DFT results

crystal; symmetry; functional; remark; net magnetic moment μ [μB per atom]
YAlC; Cmcm; rev-vdW-DF2; -; 0.0
monoclinic chromium titanium telluride (CrTiTe5); P21/m; r2SCAN+rVV10; -; 0.0
Cu2ZnSnS4; I-4; hybrid DFT (HSE06); -; 0.0
cubic europium cadmium oxide (Eu3CdO); Pm-3m; DFT (r2SCAN); -; 4.5
YCu3AgBe; R3m; DFT (r2SCAN); -; 0.0
BaCu3O4; Cmmm; r2SCAN+U; -; 0.0
Al7V24SbO72; P-1; DFT (r2SCAN); -; 0.0
BaC2O2N2; R-3c; r2SCAN+rVV10; -; 0.0
ZrVP; Pnma; DFT (r2SCAN); -; 0.0
tetragonal neodymium gallium selenide (Nd5GaSe4); I4/m; r2SCAN+rVV10; 4f moments left out; 0.0
rhombohedral platinum copper arsenide (Pt3CuAs8); R-3; r2SCAN+rVV10; -; 0.0
tetragonal calcium tin nitride (Ca2SnN2); P42/mbc; DFT (r2SCAN); -; 0.0
monoclinic NaK2BP2; C2/m; HSE06+D3; -; 0.0
monoclinic niobium vanadium oxide (NbVO4); P21/c; r2SCAN+U; -; 0.0
Ba9In4H; I4/m; r2SCAN+rVV10; -; 0.0
cubic Ba4Pd3 intermetallic; I-43d; DFT (r2SCAN); -; 0.0
KHoS2; R-3m; DFT (r2SCAN); 4f moments left out; 0.0
hexagonal iron aluminum germanide (FeAl6Ge2); P-62m; DFT (r2SCAN); the magnetic order is undecided; 0.0
trigonal PbI2 (lead diiodide); P-3m1; HSE06+D3; -; 0.0
monoclinic samarium gallium telluride (SmGaTe2); P21/m; HSE06+D3; 4f moments left out; 0.0
orthorhombic cesium samarium zinc telluride (CsSmZnTe3); Cmcm; DFT (r2SCAN); 4f moments left out; 0.0
PbPa15N16; Im-3m; DFT (PBEsol); -; 0.0
tetragonal FeGaAl intermetallic; P4/nmm; DFT (r2SCAN); -; 0.0
orthorhombic Pd2SnBi intermetallic; Pmmn; r2SCAN+rVV10; -; 0.0
tetragonal TaPt12Sn3 intermetallic; P4/mmm; DFT (r2SCAN); -; 0.0
rhombohedral InCdAsS; R3m; DFT (r2SCAN); -; 0.0
tetragonal chromium zirconium titanium fluoride (Cr8ZrTi7F48); I4/mmm; r2SCAN+U; -; 0.0
rhombohedral MgZr3Co8 intermetallic; R3m; DFT (r2SCAN); -; 0.7
orthorhombic sodium copper sulfide (NaCuS2); Pnnm; r2SCAN+rVV10; -; 0.0
orthorhombic hafnium platinum germanide (HfPtGe); Pnma; DFT (PBEsol); -; 0.0
triclinic MnMg2SbO6; P1; r2SCAN+U; -; 0.0
orthorhombic lanthanum gallium telluride (La2GaTe); Cmcm; r2SCAN+rVV10; -; 0.0